Simulation summary

[r2SCAN+rVV10] α-cristobalite SiO2(101) with 4.9 single silanols per nm², C atom (in a molecule with no bond to the surface; bonded to H and 2 C) of intact adsorbed 2,2,6,6-tetramethyl-3,5-heptanedione (enol), coverage 0.61 per nm²: interatomic distance between bonded C and H atoms = 1.08 Å, C-C bond length (min) = 1.37 Å, C-C bond length (max) = 1.42 Å, z coordinate relative to the highest non-hydrogen atom of the slab without adsorbate = 2.4 Å